First-principles data

mBEEF predicts that AlPuRh in No. 189 (remark: not the ground state) has a magnetization M of 1.8 μB/atom.